Simulation summary

FeRu3Ga2 in Amm2; PBEsol (remark: doubtful: it relaxed to a cell whose proportions differ from the given one's by over 8%); volume 13.1 Å³/atom
ordered SrTe$_{0.5}$Se$_{2.5}$ in Cmm2; PBEsol; volume 25.5 Å³/atom